* WIr (110) [P4/mmm, #123], 9.7 Å film: HSE06 work function φ 4.75 eV
* Nb2W4Mo3 (0001) [P-3m1, #164], 8.2 Å film: PBEsol surface energy γ 3.37 J m⁻²
* CoGeTe [Pbca, #61], neutral Te vacancy (V_{Te}), 24-atom cell: M06-SX calculated largest energy gap near the Fermi level 0.223 eV, calculated energy separation between the highest filled and lowest empty states 0.223 eV; vs experimental value: undoped CoGeTe (orthorhombic, Pbca): band gap 0.6 eV (approximate)
* RhPdZnGa (110) [F-43m, #216], 12.7 Å film: HSE06 DOS near EF (about ±0.2 eV) 0.269 states/eV per atom
* Ba2NiO4 [I4/mmm]: PBEsol+DMFT long-time d-shell moment in the paramagnet (maximum over sites) 0.172 μB, maximum equal-time d-shell moment 1.236 μB, quasiparticle mass enhancement factor m*/mb 1.223
* ZrTiSn (10-10) [P-62m, #189], 6.4 Å film: PBEsol surface energy γ 2.12 J m⁻²
* Ta3WMo2 [P4/mmm, #123]: PET-MAD-S 1.6 (machine-learned potential) average volume per atom 16.8 Å³ per atom
* Si7C3Ge4 [P1, #1]: LDA DOS near EF (about ±0.4 eV) 0.093 states/eV per atom
* FrK2Au3Bi2 [R-3m]: r2SCAN average volume per atom 33.8 Å³ per atom
* Zr3Ti3CoSe2 [P-62m, #189], Cl replacing Se (Cl_{Se}), 25% Cl: mBEEF DOS near EF (about ±0.4 eV) 0.737 states/eV per atom
* irarsite (IrAsS) [P2_13, #198]: HSE06 enthalpy of formation -0.79 eV per atom
* Ba2TiSnO6 [Fm-3m, #225], neutral Ti vacancy (V_{Ti}), 40-atom cell: PBEsol+U (remark: doubtful: the moment doesn't fit the electron count, so bands are partly filled on this k-mesh) calculated largest energy gap near the Fermi level 2.935 eV, calculated energy separation between the highest filled and lowest empty states 0.000 eV